Calculated properties

Cs2TaF2Br4(110) surface [C2/m, no. 12], 6.1 Å film by PBEsol → WF 3.31 eV
SrPdZnSn2, (100) film, about 9 Å thick (on the ordered crystal's own axes) by HSE06 → WF 3.99 eV
TiWCr2N2(110) surface [P4mm, no. 99], 6.2 Å film by PBEsol → WF 4.12 eV
La3GeN [P4/mbm], (100) surface, 3.5 Å film by HSE06 → WF 2.50 eV
USn3(111) surface [Pm-3m, no. 221], 7.9 Å film by r2SCAN (remark: not the ground state; doubtful) → WF 3.92 eV
TaNi7As2(100) surface [I4/mmm, no. 139], 7.3 Å film by SOGGA → WF 4.56 eV
HfRhAs(010) surface [Pnma, no. 62], 7.8 Å film by HSE06 → WF 4.35 eV
V2CS2 [P-3m1], sheet, 3 layers by rMS-RPBEl → WF 5.33 eV
Ru3Ir [Imm2], (100) surface, 4.1 Å film by LDA → WF 4.60 eV
Rh2Pd3, (0001) film, about 11 Å thick ({111} on the underlying cubic axes), with Ru for the outermost Rh by r2SCAN → WF 5.33 eV
Ti3Ir2NiIn2Al(010) surface [Amm2, no. 38], 12.6 Å film by PBEsol → WF 4.46 eV
Mg2Au9(001) surface [C2/m, no. 12], 12.4 Å film by WC → WF 4.71 eV
La3ZnIn2(10-10) surface [P-3m1, no. 164], 9.4 Å film by r2SCAN+D3(BJ)+SOC → WF 3.13 eV
PtPd5GeSi2 [Amm2], (010) surface, 5.6 Å film by r2SCAN (remark: doubtful: the k-mesh, or the interpolation on it, may be too coarse) → WF 4.66 eV
SrPd2Si2, (100) thin film, about 8 Å thick, with Cu for the outermost Pd by vdW-DF-cx → WF 3.45 eV
Ag3Cu2(110) surface [P4mm, no. 99], 4.0 Å film by LDA → WF 4.95 eV
PdF4 [Cmce, no. 64], nanosheet, 2 layers by rev-vdW-DF2 → WF 9.27 eV
MnRhP [Pnma], (001) surface, 3.5 Å film by r2SCAN (remark: doubtful) → WF 4.03 eV
La2AgSi3(11-20) surface [P-6m2, no. 187], 8.4 Å film by r2SCAN+SOC → WF 3.59 eV
Pd4Ag3(101) surface [I4/mmm, no. 139], 8.3 Å film by r2SCAN → WF 4.54 eV
EuPd3, (111) thin film, about 7 Å thick, with Sc for the outermost Eu by HSE06 → WF 4.45 eV
Fe4Co3PtNi2(110) surface [P4mm, no. 99], 8.0 Å film by r2SCAN → WF 4.89 eV
CaCo2Si2, (100) film, about 10 Å thick, with Ni for the outermost Co by HSE06 → WF 3.92 eV
Ta3In2Se6 [R32], (10-11) surface, 15.1 Å film by LDA → WF 4.26 eV